DFT results

HSE predicts that the (100) surface of RuNi8 (space group I4/mmm) (11.2 Å film) (remark: doubtful: it includes the strain energy of another functional's geometry) has a surface energy γ of 1.69 J/m^2.